DFT results

We ran MS2 on an atomically thin sheet of TaS2 (both in-plane lattice constants changed by +1.5%) and found that its work function φ is 6.1 eV. We ran PBE on a sheet of WReO6 (+4.8% biaxial strain in its plane) (remark: doubtful) and found that its work function φ is 5.8 eV. We ran rVV10 on an atomically thin sheet of Nb2InScS4Se4 (both in-plane lattice constants changed by +1%) and found that its work function φ is 5.6 eV. We ran PBEsol on an atomically thin sheet of TaWS3Te (remark: doubtful) and found that its work function φ is 5.8 eV. We ran PBE on an atomically thin sheet of Mn2SeTe (remark: doubtful) and found that its work function φ is 4.5 eV. When an atomically thin sheet of VS2 (uniaxial ΔL/L0 = +1.5% along the in-plane direction orthogonal to a shortest lattice vector) is calculated with PBEsol, the work function φ is 6.0 eV. We ran PBEsol on an atomically thin sheet of AlCuAsI (remark: doubtful) and found that its work function φ is 4.2 eV. We ran PBE on an atomically thin sheet of GeGa2Te4 and found that its work function φ is 4.9 eV. We ran PW91 on a sheet of LuNbSe4 and found that its work function φ is 5.7 eV. When an atomically thin sheet of Ge2MoCrTe6 (both in-plane lattice constants changed by -2%) is calculated with PBEsol (remark: doubtful), the work function φ is 4.8 eV. We ran rSCAN on an atomically thin sheet of ZrTiPTe2 and found that its work function φ is 5.1 eV. When an atomically thin sheet of Re2SSe3 is calculated with LDA (remark: doubtful), the work function φ is 4.7 eV. We ran PBE on an atomically thin sheet of NbS2 and found that its work function φ is 5.3 eV. When an atomically thin sheet of Re2Se3Te is calculated with PBEsol (remark: doubtful), the work function φ is 4.0 eV. We ran PBE on an atomically thin sheet of MoReO6 (at the lattice parameters of WMoO6) (remark: doubtful) and found that its work function φ is 6.1 eV. We ran PBEsol on an atomically thin sheet of ReMoSe3S (uniaxially strained by +1.2% along a shortest lattice vector) and found that its work function φ is 4.3 eV. When a sheet of Hf3VSSe7 (on the lattice of Hf3ZrSSe7) is calculated with PBEsol, the work function φ is 5.6 eV. When an atomically thin sheet of Sn2SeTe (at the lattice parameters of Ge2SeTe) is calculated with rev-vdW-DF2 (remark: doubtful: the cells may differ in a second way, such as a distortion that only some of them made, so their differences needn't come from the stated change), the work function φ is 3.8 eV. We ran PBE on an atomically thin sheet of SnTaS4 and found that its work function φ is 5.6 eV. When an atomically thin sheet of Sn3CuO4 is calculated with PBEsol+U (remark: doubtful), the work function φ is 5.2 eV. When an atomically thin sheet of CuSnO2 is calculated with revPBE+D3(BJ)+U (remark: doubtful), the work function φ is 5.1 eV. When an atomically thin sheet of CrSnTe3 (at the lattice parameters of GeCrTe3) is calculated with PW91, the work function φ is 4.7 eV. When an atomically thin sheet of Sn2SiTe4Se2 is calculated with LDA, the work function φ is 5.5 eV. When an atomically thin sheet of Mo3WO12 (uniaxial ΔL/L0 = +1% along the in-plane direction orthogonal to a shortest lattice vector) is calculated with rev-vdW-DF2 (remark: doubtful), the work function φ is 8.2 eV. We ran PBEsol on an atomically thin sheet of Pt2VTe6 and found that its work function φ is 4.8 eV. When an atomically thin sheet of SrSiCS is calculated with r²SCAN (remark: doubtful), the work function φ is 5.2 eV. When an atomically thin sheet of Ga2SnTe4 is calculated with HSE06 (remark: doubtful: this k-mesh is coarse for a metal), the work function φ is 5.1 eV. When an atomically thin sheet of GaAgSSe (at the lattice parameters of InGaSSe) is calculated with PBE+D4 (remark: doubtful), the work function φ is 5.3 eV. When an atomically thin sheet of SnNbS4 is calculated with RPBE, the work function φ is 5.7 eV. We ran PBE on a sheet of ZrSnTe4 (-1% biaxial strain in its plane) and found that its work function φ is 5.2 eV. We ran AM05 on a sheet of NbMoS3Se (-1% biaxial strain in its plane) (remark: doubtful) and found that its work function φ is 5.9 eV. We ran PBEsol on an atomically thin sheet of BiInPBr and found that its work function φ is 4.8 eV.